First-principles data

Q: What does harmonic transition-state theory on r2SCAN+rVV10//rev-vdW-DF2 give for the reaction Ir(CH2CHCH2)3* + O* → Ir(CH2CHCH2)2(CH2CCH2)* + OH* on Ir(111) (remark: the same calculation in rev-vdW-DF2 missed its lab check on barriers; a lower path, on which other bonds change too, may exist)?
A: The log₁₀(k_1/s⁻¹), forward step, per site with θ = 1 for each adsorbed reactant, T = 200 °C is 1.1, the log₁₀(k_1/s⁻¹), forward step, per site with θ = 1 for each adsorbed reactant, T = 300 °C is 3.2, the log₁₀(k_1/s⁻¹), forward step, per site with θ = 1 for each adsorbed reactant, T = 400 °C is 4.7 and the log10 of the reverse rate constant in s⁻¹ at 300 °C, per site at unit coverages is -21.6.

Q: What does harmonic transition-state theory on RPBE//rev-vdW-DF2 give for TaCl5(ad) + Al(N(CH3)2)2(ad) → TaCl4(ad) + Al(N(CH3)2)2Cl(ad) on Al3Ta(110) (Al-terminated) (remark: a lower minimum lies just before the saddle)?
A: The log₁₀(k_1/s⁻¹), forward step, per site with θ = 1 for each adsorbed reactant, T = 200 °C is 9.1, the log₁₀(k_1/s⁻¹), forward step, per site with θ = 1 for each adsorbed reactant, T = 300 °C is 9.6 and the log₁₀(k_1/s⁻¹), forward step, per site with θ = 1 for each adsorbed reactant, T = 400 °C is 9.9.

Q: What does harmonic transition-state theory on RPBE//rev-vdW-DF2 give for the elementary step HI* + O* → OH* + I* on CoSi2(111) with Si termination?
A: The log₁₀(k_1/s⁻¹), forward step, per site with θ = 1 for each adsorbed reactant, T = 200 °C is 12.8, the log₁₀(k_1/s⁻¹), forward step, per site with θ = 1 for each adsorbed reactant, T = 300 °C is 12.8, the log₁₀(k_1/s⁻¹), forward step, per site with θ = 1 for each adsorbed reactant, T = 400 °C is 12.9 and the log10 of the reverse rate constant in s⁻¹ at 300 °C, per site at unit coverages is -0.2.

Task: estimate the harmonic transition-state theory on optB88-vdW//rev-vdW-DF2 result for scission of surface-bound CH3NH2 into surface-bound CH3 and NH2 on Mo(111) (remark: the same calculation in rev-vdW-DF2 missed its lab check on barriers).
Answer: log10 of the forward rate coefficient in s⁻¹ at 200 °C -2.4, log10 of the forward rate coefficient in s⁻¹ at 300 °C 0.3, log10 of the forward rate coefficient in s⁻¹ at 400 °C 2.2, log10 of the reverse rate constant in s⁻¹ at 300 °C, per site at unit coverages -9.0 and log10 γ at 300 °C, γ = reaction probability per gas-surface collision -5.1

Q: What does harmonic transition-state theory on rev-vdW-DF2 give for splitting of chemisorbed SiBr3I into adsorbed SiBr3 and an iodine adatom on Si-terminated C54-type TiSi2(111) (remark: this method missed its lab check on barriers)?
A: The log10 of the forward rate coefficient in s⁻¹ at 200 °C is 11.0, the log10 of the forward rate coefficient in s⁻¹ at 300 °C is 11.3, the log10 of the forward rate coefficient in s⁻¹ at 400 °C is 11.5, the log10 of the reverse rate constant in s⁻¹ at 300 °C, per site at unit coverages is 0.0 and the log10 γ at 300 °C, γ = reaction probability per gas-surface collision is -1.5.

Q: What does harmonic transition-state theory on rev-vdW-DF2 give for the surface reaction RuHF4* + H* ⟶ RuF4* + H2* on the Ru(0001) slab (remark: this method missed its lab check on barriers; a much lower path may exist; DFT didn't follow the whole path)?
A: The log₁₀(k_1/s⁻¹), forward step, per site with θ = 1 for each adsorbed reactant, T = 200 °C is -0.2, the log₁₀(k_1/s⁻¹), forward step, per site with θ = 1 for each adsorbed reactant, T = 300 °C is 2.2, the log₁₀(k_1/s⁻¹), forward step, per site with θ = 1 for each adsorbed reactant, T = 400 °C is 3.8 and the log10 of the reverse rate constant in s⁻¹ at 300 °C, per site at unit coverages is 4.2.

Q: What does harmonic transition-state theory on RPBE//rev-vdW-DF2 give for the reaction NiCl* + H* → Ni* + HCl* on Al/Ni-terminated NiAl(110) (remark: only an estimate, as no saddle converged)?
A: The log₁₀(k_1/s⁻¹), forward step, per site with θ = 1 for each adsorbed reactant, T = 200 °C is 0.9, the log₁₀(k_1/s⁻¹), forward step, per site with θ = 1 for each adsorbed reactant, T = 300 °C is 3.4, the log₁₀(k_1/s⁻¹), forward step, per site with θ = 1 for each adsorbed reactant, T = 400 °C is 5.2 and the log10 of the reverse rate constant in s⁻¹ at 300 °C, per site at unit coverages is 13.1.

Q: What does harmonic transition-state theory on r2SCAN+rVV10//rev-vdW-DF2 give for CH3C_ads → CH2C_ads + H_ads on silicon-terminated NiSi2(111) (remark: the same calculation in rev-vdW-DF2 missed its lab check on barriers)?
A: The log10 of the forward rate coefficient in s⁻¹ at 200 °C is 4.2, the log10 of the forward rate coefficient in s⁻¹ at 300 °C is 5.7, the log10 of the forward rate coefficient in s⁻¹ at 400 °C is 6.8 and the log10 of the reverse rate constant in s⁻¹ at 300 °C, per site at unit coverages is 3.8.

Q: What does harmonic transition-state theory on rev-vdW-DF2 give for the surface reaction ZnI(ads) + H(ads) → Zn(ads) + HI(ads) on Cu(111) (remark: this method missed its lab check on barriers; a lower minimum lies just before the saddle; only an estimate, as no saddle converged)?
A: The log₁₀(k_1/s⁻¹), forward step, per site with θ = 1 for each adsorbed reactant, T = 200 °C is -1.0, the log₁₀(k_1/s⁻¹), forward step, per site with θ = 1 for each adsorbed reactant, T = 300 °C is 1.8 and the log₁₀(k_1/s⁻¹), forward step, per site with θ = 1 for each adsorbed reactant, T = 400 °C is 3.7.

Q: What does harmonic transition-state theory on RPBE//rev-vdW-DF2 give for the decomposition of adsorbed SiCl2F to adsorbed SiClF and adsorbed Cl on the silicon-terminated (10-11) face of hexagonal MoSi2 (remark: the saddle has no imaginary mode on a rigid slab)?
A: The log10 of the forward rate coefficient in s⁻¹ at 200 °C is 10.9, the log10 of the forward rate coefficient in s⁻¹ at 300 °C is 11.2, the log10 of the forward rate coefficient in s⁻¹ at 400 °C is 11.3 and the log10 of the reverse rate constant in s⁻¹ at 300 °C, per site at unit coverages is 6.8.

Q: What does harmonic transition-state theory on rev-vdW-DF2 give for the reaction Ti(cyclo[CCHCHCHCHCH])(C6H6)* → Ti(C6H6)* + cyclo[CCHCHCHCHCH]* on Al-terminated Al3Ti(110) (remark: this method missed its lab check on barriers)?
A: The log10 of the forward rate coefficient in s⁻¹ at 200 °C is 11.5, the log10 of the forward rate coefficient in s⁻¹ at 300 °C is 11.7, the log10 of the forward rate coefficient in s⁻¹ at 400 °C is 11.9 and the log10 of the reverse rate constant in s⁻¹ at 300 °C, per site at unit coverages is 8.3.

Task: estimate the harmonic transition-state theory on optB88-vdW//rev-vdW-DF2 result for the reaction CH2CH* → CH2C* + H* on Si-terminated TiSi(210) (axes b < c < a) (remark: the same calculation in rev-vdW-DF2 missed its lab check on barriers).
Answer: log10 of the forward rate coefficient in s⁻¹ at 200 °C 5.1, log10 of the forward rate coefficient in s⁻¹ at 300 °C 6.5, log10 of the forward rate coefficient in s⁻¹ at 400 °C 7.6 and log10 of the reverse rate constant in s⁻¹ at 300 °C, per site at unit coverages 8.4

Task: estimate the harmonic transition-state theory on r2SCAN+rVV10//rev-vdW-DF2 result for the reaction Si2* → 2 Si* on Al/Rh-terminated RhAl(110) (remark: the same calculation in rev-vdW-DF2 missed its lab check on barriers; an adsorbate's atoms are at most weakly bonded to each other).
Answer: log10 of the forward rate coefficient in s⁻¹ at 200 °C 11.8, log10 of the forward rate coefficient in s⁻¹ at 300 °C 12.0 and log10 of the forward rate coefficient in s⁻¹ at 400 °C 12.1

Q: What does harmonic transition-state theory on RPBE//rev-vdW-DF2 give for CH3O_ads → CH3_ads + O_ads on aluminum-terminated RuAl(100)?
A: The log10 of the forward rate coefficient in s⁻¹ at 200 °C is -3.6, the log10 of the forward rate coefficient in s⁻¹ at 300 °C is -0.4, the log10 of the forward rate coefficient in s⁻¹ at 400 °C is 1.8 and the log10 of the reverse rate constant in s⁻¹ at 300 °C, per site at unit coverages is -8.5.

Q: What does harmonic transition-state theory on RPBE//rev-vdW-DF2 give for the reaction cyclo[CH2CH2CHCHCH2CHCHCH]* → cyclo[CCH2CH2CHCHCH2CHCH]* + H* on Rh(211)?
A: The log10 of the forward rate coefficient in s⁻¹ at 200 °C is 9.3, the log10 of the forward rate coefficient in s⁻¹ at 300 °C is 9.9, the log10 of the forward rate coefficient in s⁻¹ at 400 °C is 10.3 and the log10 of the reverse rate constant in s⁻¹ at 300 °C, per site at unit coverages is 6.9.

Q: What does harmonic transition-state theory on optB88-vdW//rev-vdW-DF2 give for the decomposition of chemisorbed or physisorbed CH3N to surface-bound CH2N and H on Al/Sc-terminated Al3Sc(111) (remark: the same calculation in rev-vdW-DF2 missed its lab check on barriers)?
A: The log10 of the forward rate coefficient in s⁻¹ at 200 °C is 4.1, the log10 of the forward rate coefficient in s⁻¹ at 300 °C is 5.6, the log10 of the forward rate coefficient in s⁻¹ at 400 °C is 6.7 and the log10 of the reverse rate constant in s⁻¹ at 300 °C, per site at unit coverages is 9.9.